Simulation summary

Q: What does r²SCAN on r²SCAN+rVV10 geometries give for a C atom (in C2H5; bonded to 3 H and C, and to Ta of the surface) of reacted GaEt3 (split into C2H5Ga (on Ta), C2H5 (on Ta), C2H4 (on Ta) and H (on Ta)) on bare Ta(110) (coverage 0.81 per nm²) (remark: other products may be lower)?
A: The C Bader charge (ground state) is -0.04 e, the QTAIM charge of C in the presence of the core hole, including the hole's charge is -1.11 e and the extra electrons in the adsorbate's Bader volumes with the core hole relative to the ground state (overestimate of charge transfer) is 0.61.

Task: estimate the r2SCAN result for an ordered alloy with niobium at a site fraction x = 1/8 on the titanium sublattice of TiN (#225) (neutral Ti7NbN8 cell of symmetry Fm-3m, in tension along [100], other stresses relaxed).
Answer: strain energy at 13.6% tensile strain 186.5 meV per atom, strain energy at 15% tensile strain 214.9 meV per atom and strain energy at 17.5% tensile strain 262.7 meV per atom

Q: What does r2SCAN give for a Ga atom (bonded to 4 O; 3.58 Å from the defect) at an O vacancy (charge +2; the missing O was bonded to 2 In and 1 Ga; nearest metals In at 2.1 Å, In at 2.7 Å, Ga at 3.0 Å, Ga at 3.0 Å and Ga at 3.2 Å) in a-In-Ga-O (cation ratio In:Ga = 1:1) (remark: such values missed their lab check; a learned potential made the glass; includes a lasting rearrangement of the glass)?
A: The quadrupole interaction constant C_Q of the ⁷¹Ga nucleus is -16.6 MHz and the electric field gradient asymmetry parameter is 0.73.

Task: estimate the PBE0-D3(BJ)//ωB97X-D3(BJ) result for the gas-phase dissociative electron attachment e⁻ + LaH(OiPr)2 → La(OiPr)2⁻ + H (remark: not checked against measurements).
Answer: 0 K thermochemical threshold energy 2.06 eV

Task: estimate the RPBE//rev-vdW-DF2 result for Si2H6 adsorbed on Si-terminated C54-TiSi2(111) precovered with 3.9 (Cp) per nm² (slab area 1.82 × 10⁻¹⁴ cm² per cell) (remark: the layer has a lower arrangement that the search missed; a rough estimate, and no saddle).
Answer: ΔE_pen of the molecule through the layer, relative to the free gas-phase molecule 1.96 eV

Task: estimate the transition-state theory on HSE06-D3(BJ)//r²SCAN+rVV10 result for the reaction O-Mn(EtCp)* + H2 → O-MnH* + EtCpH (co-reactant's ligand exchange; following O-H* + Mn(EtCp)2 → O-Mn(EtCp)* + EtCpH; the grafted Mn is bonded to one O and one OH of the surface) on SiO2(101) surface (α-cristobalite) bearing 4.9 OH/nm² as single silanols (slab model with a 1.63 nm² lateral cell) (remark: r2SCAN+rVV10 missed its lab check on barriers; the products lie above the transition state).
Answer: decadic logarithm of the rate per available site in 1/s, from the gas phase over the barrier, at 1 Torr and 100 °C -9.5, decadic logarithm of the rate per available site in 1/s, from the gas phase over the barrier, at 1 Torr and 200 °C -6.6, decadic logarithm of the rate per available site in 1/s, from the gas phase over the barrier, at 1 Torr and 300 °C -4.8 and decadic logarithm of the rate per available site in 1/s, from the gas phase over the barrier, at 1 Torr and 400 °C -3.5

Q: What does PBEsol ΔSCF on r²SCAN+rVV10 geometries give for an F atom (bonded to C; F-C 1.33 Å; one of 3 alike) of intact adsorbed hexafluorobutadiene on bare α-Al2O3(0001) (coverage 0.73 per nm²) (remark: not checked against measurements)?
A: The core-level F 1s binding-energy shift relative to F bonded to C in gaseous C4F6, a mean over 3 such atoms is -2.13 eV.

Task: estimate the r2SCAN result for an O atom (bonded to 1 In, 1 Ga and 2 Zn; 3.76 Å from the defect) at interstitial H (charge -1; as a hydroxyl; nearest metals Zn at 2.3 Å, In at 2.5 Å, Ga at 2.8 Å, In at 3.0 Å and Zn at 3.2 Å) in amorphous In-Ga-Zn oxide (In:Ga:Zn = 5:1:6) (remark: such values missed their lab check; a learned potential made the glass; it may ionize in a larger cell; metals trap two of the electrons, and in HSE06 such forms are almost never as stable as charge +1; includes a lasting rearrangement of the glass; the sign means little, as η is near 1).
Answer: ¹⁷O quadrupolar coupling constant C_Q 2.04 MHz and electric field gradient asymmetry parameter 0.98